At the PBEsol level, Se substituting for P in La2Pd5P2 (space group P4/mmm) (1 in 8) shows a density of states within about 0.4 eV of the Fermi energy of 0.339 states/eV per atom.